With r²SCAN on HSE06 geometries, we obtain for $\mathrm{N_{O}}$ in zirconium silicate (I4$_{1}$/amd, No. 141) (charge +2, spin 1/2, about C1 symmetry, nucleus: Zr with 8 O at 2.04 to 2.53 Å, 3.43 Å from the atom with the most spin) (remark: a lower, rearranged state exists) a quadrupole coupling eQVzz/h of ⁹¹Zr of -44.1 MHz and a net spin on the atom (in its Voronoi cell) of 0.005 electrons. With r²SCAN, we obtain for a nearest-neighbor $\mathrm{Sr_{Hf}}$–$\mathrm{Cu_{i}}$ pair in m-hafnia (charge state +1) (remark: such values missed their lab check, which had only other elements) an initial-state Hf 4f binding-energy shift from the perfect crystal (one atom 2.8 Å from the defect's centre) of 0.26 eV, an initial-state Hf 4f binding-energy shift from the perfect crystal (one atom 3.2 Å from the defect's centre) of 0.27 eV and an initial-state Hf 4f binding-energy shift from the perfect crystal (one atom 4.5 Å from the defect's centre) of 0.44 eV. Calculations on the W/o-Hf$_{0.5}$Zr$_{0.5}$O$_{2}$/W stack in short circuit ((001)-oriented Pca2_1 film, (110)-oriented metal) (8 cation planes thick, ordered alloy, bcc W strained to fit the film, abrupt single-domain model, polarization counted from cubic fluorite, with Mo in place of all the outermost cations and 1 O added for each outermost cation at its top interface, at the bottom electrode) with RPBE on r²SCAN+rVV10 geometries (remark: the same calculation in r2SCAN+rVV10 missed its lab check; sensitive to spin; includes any change in the interface's bonding) yield a change in the electron barrier on polarization switching (pointing away from the electrode minus toward it) of -0.45 eV. Calculations on SiH$_{4}$ on the N(CH$_{3}$)$_{2}$-modified Mo$_{3}$Si(110) slab (silicon termination, initial N(CH$_{3}$)$_{2}$ surface density 3.7 per nm²) (A = 1.35 nm²) with r²SCAN+rVV10//rev-vdW-DF2 (remark: the same calculation in rev-vdW-DF2 missed its lab check on clean surfaces; the search may have missed a lower arrangement of the layer) yield an adsorption energy (negative if bound) of -1.21 eV and a change in adsorption energy from the clean surface (positive if weaker) of 0.32 eV. With HISS, we obtain for Ge on Al's site next to a vacancy of O in alpha-Al2O3 (R-3c) (net spin 0 μB at charge -1 and 1 μB at charge -2) (remark: this method missed its lab check) a transition level above valence band (-1/-2) of 7.10 eV and a transition level below conduction band (-1/-2) of 2.35 eV. With rev-vdW-DF2, we obtain for Al(Me-amd)I2 on the Al/Ni-terminated NiAl(110) surface (Me-amd: N,N'-dimethylacetamidinate) (remark: this method missed its lab check on binding energies; some starts fell apart, so it may be short-lived) a harmonic free energy of adsorption at 10 Pa (200 °C) of -0.11 eV and a harmonic free energy of adsorption at 10 Pa (300 °C) of 0.23 eV. With HSE06 ΔSCF on r²SCAN+rVV10 geometries, we obtain for an O atom (in O3; bonded to O, and to Cl of the surface) of reacted O3 (turned into ClO3 (with Cl from the slab, on Si)) on α-cristobalite SiO2(101) with 4.9 Cl per nm² (coverage 0.61 per nm²) (remark: not checked against measurements; other products may be lower; less sure, as electrons probably drifted into a level that the hole pulls down) a core-level O 1s binding-energy shift (relative to O bonded to O in gaseous O3) of -0.41 eV. With r²SCAN+rVV10, we obtain for polar orthorhombic (Pca21) HfO2 with Y on 6.25% of the cation sites and V on 6.25% of the cation sites (stress-free, one quasi-random Hf28Y2V2O64 cell, uniform polarization reversal through the tetragonal structure) (remark: the tetragonal structure is distorted) a mean travel of the anions relative to the cations of 0.488 Å and an effective charge of an anion over its travel of -1.89 e. With harmonic transition-state theory on optB88-vdW//rev-vdW-DF2, we obtain for the reaction CH3CH2OH* → CH2CH2OH* + H* on Ir(111) precovered with 1.9 (Cp) per nm² (1.61 nm² cell) (remark: the same calculation in rev-vdW-DF2 missed its lab check on clean surfaces' barriers; the layer has a lower arrangement that the search missed) a log10 of the forward rate constant in s⁻¹ (200 °C) of 3.0, a log10 of the forward rate constant in s⁻¹ (300 °C) of 4.5, a log10 of the forward rate constant in s⁻¹ (400 °C) of 5.6 and a log10 of the backward rate constant in s⁻¹ (300 °C, per site at unit coverages) of 4.4. With LAK on r²SCAN geometries, we obtain for an O atom (bonded to 3 In and 1 Zn; 2.54 Å from the defect) at interstitial H (charge -1; as H on metal; nearest metals Zn at 1.7 Å, Zn at 1.9 Å, In at 2.3 Å, Zn at 2.5 Å and Zn at 3.1 Å) in amorphous In-Ga-Zn oxide (In:Ga:Zn = 5:1:6) (remark: such values missed their lab check; a learned potential made the glass; usually not the lowest form at this charge; includes a lasting rearrangement of the glass) a quadrupole coupling C_Q of ¹⁷O of -1.68 MHz. Calculations on a Zn atom (bonded to 4 O; 2.33 Å from the defect) at an O vacancy (charge +2; the missing O was bonded to 1 Ga and 3 Zn; nearest metals Zn at 2.3 Å, Zn at 2.4 Å, Zn at 2.7 Å, Ga at 3.0 Å and Ga at 3.5 Å) in amorphous Ga-Zn oxide (Ga:Zn = 1:2) with LAK on r²SCAN geometries (remark: such values missed their lab check; a learned potential made the glass) yield a quadrupole coupling C_Q of ⁶⁷Zn of -25.3 MHz. Calculations on a surface Pt atom (bonded to 9 Pt, and to N of the adsorbate; 0.2 Å above the adsorbate-free surface's top heavy atom) beside reacted SiMe3(NHSiMe3) (split into C5H16NSi2 (on Pt) and CH3 (on Pt)) on bare Pt(111) (coverage 0.94 per nm²) with r²SCAN on r²SCAN+rVV10 geometries (remark: other products may be lower) yield a Bader charge of Pt (ground state) of 0.12 e and a Bader charge of Pt (with the core hole, counting its charge) of 0.14 e. Calculations on a wurtzite Al$_{0.67}$Sc$_{0.33}$N(0001) thin-film capacitor with its top and bottom Au(001) electrodes shorted together (8 cation layers thick, ordered alloy with minority cations in zigzag chains, fcc Au strained to match the film, abrupt interfaces, single domain) with PBEsol on r²SCAN+rVV10 geometries (remark: the same calculation in r2SCAN+rVV10 missed its lab check; includes any change in the interface's bonding) yield a change in the electron barrier on polarization switching (pointing away from the electrode minus toward it) of 0.56 eV. Calculations on an O atom (neighbours Ga at 1.90 Å (which has 5 O), Ga at 1.94 Å (5 O), Ga at 2.07 Å (5 O), In at 2.17 Å (5 O); 2.34 Å from the defect) at an O vacancy with one H 2.9 Å away (charge 0; as H on metal; the missing O was bonded to 3 In and 1 Ga; the metals nearest to the vacant site are In at 1.8 Å, In at 2.2 Å, Ga at 2.2 Å, In at 3.4 Å and In at 3.6 Å) in amorphous InGaZnO4 with LAK on r²SCAN geometries (remark: a learned potential made the glass; it may ionize in a larger cell; this form is never the stable one in HSE06) yield a net s spin on the atom (in its PAW sphere) of 0.007 electrons and a net p spin on the atom (in its PAW sphere) of 0.048 electrons. Calculations on N replacing O near the interface of an amorphous Al$_{2}$O$_{3}$ layer on amorphous InGa$_{3}$Zn$_{2}$O$_{8}$ (d = 1.8 Å from interface 1 into a-Al$_{2}$O$_{3}$, first shell 2 Al / 1 Ga) with HISS (remark: one site in one model; the same calculation in HSE06 missed its lab check) yield a transition level above valence band of amorphous InGa3Zn2O8 (+1/0) of 2.34 eV and a transition level above valence band of amorphous InGa3Zn2O8 (0/-1) of 3.21 eV. With HSE06, we obtain for a nearest-neighbor $\mathrm{F_{O}}$–$\mathrm{H_{i}}$ pair in hafnon (hafnium silicate) (charge +1, spin 1/2, about C1 symmetry, nucleus: O with 1 Si at 1.64 Å, 1 H at 1.82 Å and 2 Hf at 2.14 to 2.29 Å, 1.82 Å from the atom with the most spin) (remark: this charge is never the stable one) a principal ¹⁷O hyperfine value (smallest in size) of -37.0 MHz, a principal ¹⁷O hyperfine value (middle in size) of -37.7 MHz, a principal ¹⁷O hyperfine value (largest in size) of -99.5 MHz and a core-polarization part of the isotropic ¹⁷O hyperfine coupling of 16.7 MHz. With HSE06 ΔSCF, we obtain for an O atom (bonded to 3 Al at 1.73 to 1.82 Å; 4.3 Å from the defect's centre; 3.0 Å into the amorphous Al2O3 from the interface) at an O vacancy (charge +1; spin moment 1 μB; 0.5 Å into the amorphous Al2O3 from the interface) in a stack of ZrO$_{2}$ on Al$_{2}$O$_{3}$ (both amorphous) (remark: atoms' shifts narrowly missed their lab check; one small model of the interface; the mean of any spin-split line) a core-level O 1s binding-energy shift (relative to the same atom without the defect) of 0.00 eV. Calculations on gaseous ZrF4(C2H4) (name: (ethylene)tetrafluorozirconium) with binary-encounter-Bethe (BEB) theory on G0W0 levels//ωB97X-D3(BJ) (remark: not checked against measurements) yield an electron-impact ionization rate coefficient (Maxwellian electrons, kT = 2 eV) of 7.4e-17 m³/s, an electron-impact ionization rate coefficient (Maxwellian electrons, kT = 3 eV) of 9.9e-16 m³/s, an electron-impact ionization rate coefficient (Maxwellian electrons, kT = 5 eV) of 9.5e-15 m³/s and an electron-impact ionization rate coefficient (Maxwellian electrons, kT = 10 eV) of 6.6e-14 m³/s. With r²SCAN, we obtain for $\mathrm{Ar_{i}}$ in titanium aluminide (P4/mmm, No. 123) (at 1 bar Ar, assuming no compound formation) (remark: not checked against measurements; run without spin, though r2SCAN would give the crystal moments) a log10 of the solubility in Ar atoms per host atom (100 °C) of -122.5, a log10 of the solubility in Ar atoms per host atom (400 °C) of -71.1 and a log10 of the solubility in Ar atoms per host atom (800 °C) of -47.2. With harmonic transition-state theory on optB88-vdW//rev-vdW-DF2, we obtain for the reaction SiH3N(CH3)2* → SiH2N(CH3)2* + H* on Ni/Si-terminated NiSi(111) precovered with 1.9 (EtCp) per nm² (1.54 nm² cell) (remark: the same calculation in rev-vdW-DF2 missed its lab check on clean surfaces' barriers; the saddle has no imaginary mode on a rigid slab; any barrier to entering the layer is left out; the saddle is mainly another motion than the bond's breaking; may be too fast, as any rise to the separated fragments isn't counted) a log10 of the reaction probability per collision from the gas (300 °C, if the layer doesn't block it) of -0.5. With r²SCAN, we obtain for Sb replacing Si at the coincidence-lattice interface between Si-terminated NiSi$_{2}$(111) and Ta-terminated TaN(0001) in the WC structure (substituting on the most open Si site, one solute atom per 0.88 nm², matched at 7:12 surface cells, rotated by 10.9°, TaN strained by -1% and -1%) (remark: not checked against measurements; an idealized interface, with no sites tried inside the TaN) a segregation energy from a substitutional site in bulk NiSi2 (negative if bound) of -0.61 eV. With ωB97M-V/C-PCM//B3LYP-D4, we obtain for the reaction HCl + AlCl2(NH2)(H2O) → NH3 + AlCl3(H2O) in aqueous solution (purely implicit solvation in pure water, undissociated molecules at 1 M) (remark: checked against only a few measurements) a Gibbs energy of reaction at 25 °C of 15.6 kJ/mol. Calculations on the band of the Ru-C stretch of CH2 bonded to C and Ru (mixed with the skeletal bend at C bonded to O and Ru; skeletal bend at Ru bonded to three Al and six C; the higher in wavenumber of 2 such; one mode per cell) at the reacting site after the step Ru(dmbd)(CO)3 → Ru(dmbd)(CO)2* + CO* (dmbd = 2,3-dimethylbutadiene) on bare Al(111) surface (simulation cell of 1.1 nm²) with r²SCAN+rVV10 (remark: the product may have lower forms) yield a mean length of the stretching bonds of 2.203 Å, a Cartesian force constant between the bond's two atoms (along the bond) of 4.1 eV/Å² and a share of the named motion in the band of 30 %. Calculations on a Ga atom (with a share of the trapped electrons; neighbours O at 1.85, 1.94, 2.00 and 2.08 Å; nearest metal In at 2.89 Å; 1.77 Å from the defect) at an O vacancy (charge 0; the missing O was bonded to 2 In, 1 Ga and 1 Zn; nearest metals In at 1.7 Å, Ga at 1.8 Å, Zn at 2.2 Å, In at 2.4 Å and In at 3.4 Å) in amorphous In-Ga-Zn oxide (In:Ga:Zn = 3:2:1) with HSE06 ΔSCF on r²SCAN geometries (remark: not checked against measurements; a learned potential made the glass) yield a core-level Ga 2p binding-energy shift (relative to its element's mean in the defect-free film) of -0.37 eV. Calculations on a free-standing 1.12 nm thick (110) film of W (Im-3m) (5 atomic layers, with 7 O atoms/nm² adsorbed in an ordered layer on the top face, 300 K, current along [001]) with RPBE on rescaled r²SCAN geometries (remark: not checked against measurements) yield a ballistic conductance per width of 11.6 G₀/nm, a ballistic conductance per cross-sectional area of 0.794 ×10¹⁵ S/m², a ratio to the bulk's ballistic conductance per area of 0.882, a ratio to the bulk's conductivity (at the same constant relaxation time) of 0.604 and a ratio to the clean film's ballistic conductance (along the same crystal direction) of 0.662. With r²SCAN, we obtain for an O atom (bonded to 2 In and 1 Ga at 1.89 to 2.18 Å) in amorphous In-Ga mixed oxide with a molar In-to-Ga ratio of 2:1 (melt-quench model no. 7, without defects) (remark: such values missed their lab check; a learned potential made the glass) a quadrupole coupling C_Q of ¹⁷O of 3.40 MHz and a field-gradient asymmetry η of 0.20. With RPBE + a Boltzmann size-effect model, we obtain for D1a Ni$_{4}$W (orientation-averaged, single crystal, diffuse surface scattering (p = 0)) (remark: not checked against measurements; its bulk resistivity comes from a calculation that missed its lab check) a thin-film resistivity at 295 K (5 nm thick) of 44.6 μΩ cm, a thin-film resistivity at 295 K (10 nm thick) of 37.6 μΩ cm, a thin-film resistivity at 295 K (20 nm thick) of 34.1 μΩ cm and a thin-film resistivity at 295 K (50 nm thick) of 32.1 μΩ cm. Calculations on a Si atom (in ClH2Si; bonded to 2 H and Cl, and to C of the surface) of reacted SiH2Cl2 (split into ClH2Si (on C and Si) and Cl (on Si)) on bare 4H-SiC(11$\bar{2}$0) (surface coverage 0.93 nm⁻²) with r²SCAN+rVV10 (remark: other products may be lower) yield a shortest bond length Si-H of 1.47 Å, a longest bond length Si-H of 1.51 Å, a bond length Si-Cl of 2.15 Å, a bond length Si-C (to the surface) of 1.83 Å and a height above the adsorbate-free surface's top heavy atom of 1.5 Å. Calculations on an O atom (bonded to 1 In and 2 Ga; 2.96 Å from the defect) at interstitial H (charge -1; as H on metal; nearest metals Ga at 1.6 Å, Ga at 2.1 Å, In at 2.9 Å, Ga at 3.0 Å and Ga at 3.0 Å) in amorphous In-Ga mixed oxide with a molar In-to-Ga ratio of 1:5 with HSE06 on r²SCAN geometries (remark: such values missed their lab check; a learned potential made the glass; usually not the lowest form at this charge) yield a quadrupole coupling C_Q of ¹⁷O of 4.10 MHz. With r²SCAN, we obtain for an O atom (bonded to 4 In; 3.97 Å from the defect) at an O vacancy with one H 2.3 Å away (charge -1; as H on metal; the missing O was bonded to 1 In and 3 Zn; the metals nearest to the vacant site are In at 1.9 Å, Zn at 2.0 Å, Zn at 2.2 Å, Zn at 2.2 Å and In at 3.0 Å) in amorphous In-Zn oxide (In:Zn = 1:1) (remark: not checked against measurements; a learned potential made the glass; it may ionize in a larger cell; metals trap two of the electrons, and in HSE06 such forms are almost never as stable as charge +1; without the cell's charged background, about 0.2 eV higher per unit of positive charge; with the core hole its sign may differ) an initial-state O 1s binding-energy shift (relative to its element's mean in the defect-free film) of -0.39 eV and an initial-state O 1s binding-energy shift (relative to the same atom without the defect) of -0.21 eV. With r²SCAN ΔSCF on r²SCAN+rVV10 geometries, we obtain for a surface Zn atom (bonded to 4 O, and to 2 O of the adsorbate; 1.2 Å below the adsorbate-free surface's top heavy atom) beside reacted acetylacetone (enol) (split into C5H7O2 (on Zn) and H (on O)) on hydroxylated wurtzite ZnO(10$\bar{1}$0), with 3.0 terminal OH, 3.0 bridging OH and 3.0 H$_{2}$O per nm² of surface (surface coverage 0.75 nm⁻²) (remark: its calibration, in a metal, may not carry over; other products may be lower) a core-level Zn 2p3/2 binding energy (from the vacuum level of the adsorbate-free surface, calibrated to one measured line) of 1025.79 eV. Calculations on one impact of a neutral 15 eV Ar atom on GaN(0001) with 0.75 ML Cl (three per four top-layer Ga atoms) (perpendicular incidence, aimed 0.1 Å off the highest Ga atom, path 1.78 Å from Cl (1.8 Å above the top) and 1.85 Å from Cl (1.8 Å above the top), substrate at 0 K, depths from the host's highest atom, positive downward, negative above) with r²SCAN molecular dynamics (remark: one trajectory, not a mean) yield a kinetic energy of the slab (at 1.3 fs) of 0.00 eV, a kinetic energy of the slab (at 8.9 fs) of 0.00 eV, a kinetic energy of the slab (at 16.6 fs) of 0.01 eV, a kinetic energy of the slab (at 24.8 fs) of 0.28 eV, a kinetic energy of the slab (at 30.4 fs) of 1.16 eV and a kinetic energy of the slab (at 34.6 fs) of 2.36 eV.